Calculated properties

Si(CH3)(OC(CH3)(CHC(CH3)(O))) adsorbed on Ni(111)
functional: rev-vdW-DF2
shortest Si–Ni bond length between adsorbate and surface: 2.21 Å
shortest C–Ni bond length between adsorbate and surface: 1.99 Å
shortest O–Ni bond length between adsorbate and surface: 2.01 Å
internal C-Si bond length of the adsorbate: 1.88 Å
internal Si-O bond length of the adsorbate: 1.70 Å
largest O-C bond length inside the adsorbate: 1.39 Å

amorphous InGaZnO_x (In/Ga/Zn molar ratio 1/1/2), O atom (bonded to 1 In, 1 Ga and 2 Zn; 3.90 Å from the defect) at interstitial H (charge +1; as a hydroxyl; nearest metals Zn at 2.4 Å, Zn at 2.6 Å, Zn at 2.9 Å, In at 2.9 Å and In at 3.4 Å)
functional: r²SCAN
remark: not checked against measurements; a learned potential made the glass; without the cell's charged background, about 0.2 eV higher per unit of positive charge; with the core hole its sign may differ
ΔE_B(O 1s, initial state) with respect to the pristine-film O average: 0.90 eV
initial-state chemical shift of the O 1s XPS binding energy from the same atom's defect-free value: 0.10 eV

interstitial O in amorphous In-Zn oxide (In:Zn = 1:3), at a site where it rests at charge 0 as a peroxide ion, with O bonded to Zn at 2.06 Å, Zn at 2.06 Å, In at 2.40 Å, and O bonded to Zn at 1.96 Å, Zn at 2.16 Å, Zn at 2.24 Å
functional: HSE06 (relaxed in HSE06)
remark: a learned potential made the glass; not checked against measurements, and a related check on crystals missed; the RPA puts such levels lower in energy; one site in one model; includes a lasting rearrangement of the glass
(0/2−) defect level below the bottom of the conduction band: 0.68 eV

surface reaction MoNI(ads) → MoN(ads) + I(ads) on the Mo/N-terminated (001) plane of β-Mo₂N
functional: rev-vdW-DF2
remark: this method puts whole depositions too far uphill
reaction energy at infinite separation of the adsorbed species: 0.11 eV

N₂O adsorbed on Ru(0001) in the presence of 1.3 preadsorbed ethylbenzene molecules per nm², 1.59 nm² cell, PhEt: ethylbenzene
functional: rev-vdW-DF2
remark: this method missed its lab check on clean surfaces
surface binding energy of the adsorbate, E_b (negative if bound): -1.45 eV

intermediate in the gas-phase exchange of ligands between RhCl(CO)₂ and AlH(CH₃)₂ to give RhH(CO)₂ and Al(CH₃)₂Cl, on the singlet surface, new bonds made with the old ones still present
functional: PW6B95-D3(BJ)//ωB97X-D3(BJ)
remark: not checked against measurements
enthalpy change from the free reactants at 298 K: -244.1 kJ mol⁻¹

Mn_5 cluster on 1L-WSe₂, best structure from the search, no reaction with the substrate
functional: r2SCAN+rVV10
remark: this method missed its lab check
E_b = [n E_adatom/slab − E_cluster/slab − (n − 1) E_slab]/n: 1.02 eV
adatom detachment energy (one atom, final state an isolated adatom): 1.50 eV
binding energy per atom relative to free atoms (positive = bound): 1.54 eV
fragmentation energy, N → 3 + 2 atoms, both fragments adsorbed: 1.92 eV

cubic In₂O₃ (Ia-3) doped with 1.9×10²¹ cm⁻³ Zr (6.25% of the In sites), charge-neutral periodic doping, site bonded to 6 oxygen atoms, cell fixed to the undoped r2SCAN lattice, dopant site symmetry 2, no spin-orbit interaction
functional: HSE06 on r2SCAN geometries
remark: this method missed its lab check; another form is close in energy, and other methods may prefer it
Fermi energy E_F above the valence-band maximum (VBM): 4.286 eV
blue shift of the absorption edge: 1.725 eV
electron conductivity effective mass: 0.446 mₑ
ω_p (unscreened): 2.43 eV